First-principles data

According to r²SCAN+rVV10, In4K5Br9 (I4/mmm) has a magnetization M of 0.0 μ_B/atom.

According to r²SCAN+rVV10, AlRbTe2 (C2/c) has a magnetization M of 0.0 μ_B/atom.

According to r²SCAN+rVV10, Ga2La4AsN5 (C2/c) has a magnetization M of 0.0 μ_B/atom.

At the r2SCAN level, MgCdZn2Be4Te8 (P-4) shows a magnetization M of 0.0 μ_B/atom.